Computed values

With r2SCAN+rVV10, we obtain for ZnBa in P6$_3$/mmc, No. 194 an average Ba Bader charge of 0.79 e and an average Zn Bader charge of -0.79 e.

With r²SCAN, we obtain for Sn$_4$Zn$_3$CuSr$_2$ in P$\bar{4}$m2, No. 115 a DOS(E$_F$) (with SOC) of 0.29 per eV per atom.

Calculations on Zn$_3$NaK$_4$F$_{12}$ in Im$\bar{3}$m, No. 229 with r²SCAN yield a V$_{zz}$ at the K nucleus of 0.09 ×10²¹ V/m², a η$_Q$(K) of 0.00, a magnitude of C$_Q$(K) of 0.134 MHz, a maximum potassium nuclear quadrupole resonance (NQR) frequency of 0.067 MHz, a V$_{zz}$ at the Na nucleus of 0.00 ×10²¹ V/m² and a V$_{zz}$ at the Zn nucleus of -2.44 ×10²¹ V/m².

With r2SCAN+rVV10, we obtain for BiCs$_3$O$_3$ in P2$_1$3, No. 198 a V$_{zz}$ at the Bi nucleus of -47.2 ×10²¹ V/m², a η$_Q$(Bi) of 0.00, a magnitude of C$_Q$(Bi) of 481 MHz, a maximum bismuth nuclear quadrupole resonance (NQR) frequency of 80.2 MHz, a V$_{zz}$ at the O nucleus of 8.83 ×10²¹ V/m² and a η$_Q$(O) of 0.14.

With r2SCAN+rVV10, we obtain for CaSrLi$_2$Br$_6$ in R3, No. 146 a CBM effective mass of 0.36 m₀.

Calculations on TaCdSbO$_6$ in P$\bar{3}$1c, No. 163 with r2SCAN shifted to the HSE06 gap yield a refractive index n (λ → ∞) of 2.00, an electronic contribution to the dielectric constant of 4.01, a refractive index n (λ = 589 nm) of 2.05, a long-wavelength Δn of 0.125, a birefringence Δn at 589 nm of 0.135 and an Abbe number of 33.

With r²SCAN, we obtain for AlPtNiTi in F$\bar{4}$3m, No. 216 an imaginary dielectric function ε$_2$ (interband only) at 3 eV of 20 and an imaginary dielectric function ε$_2$ (interband only) at 5 eV of 8.4.

Calculations on ThB$_4$O$_8$ in C2/c, No. 15 with r²SCAN yield a n(Th 6d) per atom summed over filled states of 1.3, a DOS-weighted average of E − E$_{VBM}$ over occupied Th 6d states of -3.15 eV, a n(Th 5f) per atom summed over filled states of 0.6, a DOS-weighted average of E − E$_{VBM}$ over occupied Th 5f states of -2.02 eV, a n(B 2p) per atom summed over filled states of 1.1 and a DOS-weighted average of E − E$_{VBM}$ over occupied B 2p states of -5.89 eV.